| Formula | Case | Functional | Remark | ΔEB(Zn 1s, initial state) with respect to the pristine-film Zn average [eV] |
|---|---|---|---|---|
| low-density amorphous InGaZnO4 (4.75 g/cm³) | Zn atom (neighbours O at 1.83, 1.90 and 2.06 Å; nearest metal In at 2.86 Å), no defects, quench #6 | r²SCAN | not checked against measurements; a learned potential made the glass | 0.58 |